Computed values

PET-OMAD-S (machine-learned potential) predicts that a neutral Mo-on-W antisite defect (MoW) in rhombohedral Mo3W (space group R-3m, rhombohedral) (supercell size: 32 atoms, chemical potential limit: W-rich) has a formation energy E_f of 0.0 eV.

DFT (PBEsol) gives a neutral interstitial H atom (H_i) in Cu3Au-type Ir3V (supercell size: 32 atoms, chemical potential limit: V-rich) a formation energy E_f of 0.4 eV.

DFT (PBEsol) predicts that a neutral native Ga interstitial (Ga_i) in trigonal Al3GaN4 (space group P3m1, trigonal) (biaxially strained by +3% in the (0001) plane, supercell of 32 atoms, pure-element chemical potentials) has a formation energy E_f of 8.3 eV.

DFT (PBEsol) predicts that a neutral K vacancy in KBe2BO3F2 (space group R32) (36-atom cell, from the pure elements) has a formation energy E_f of 6.4 eV.

DFT (PBEsol) predicts that the neutral O vacancy (VO) in tetragonal RuO2 (ruthenia) (space group P42/mnm, tetragonal) (supercell size: 24 atoms, chemical potential limit: O-rich) has a formation energy E_f of 4.0 eV.

PET-MAD-S 1.6+D3(BJ) (machine-learned potential) predicts that a neutral Se-on-S antisite defect (SeS) in rhombohedral Al2SSe (space group R3m, rhombohedral) (relative to the pure elements, supercell of 28 atoms) has a formation energy E_f of 0.5 eV.

DFT (PBE) gives the neutral N vacancy (VN) (next to 6 Sc) in tetragonal AlN4Sc3 (space group P4/mmm, tetragonal) (relative to the pure elements, supercell of 32 atoms) (remark: doubtful: it includes the strain energy of another functional's geometry) a formation energy E_f of 3.8 eV.

revPBE predicts that the neutral Ga vacancy (VGa) (site 2 of 6) in monoclinic AlAs7Ga6 (space group Cm, monoclinic) (relative to the pure elements, supercell of 42 atoms) (remark: doubtful: it includes the strain energy of another functional's geometry) has a formation energy E_f of 2.5 eV.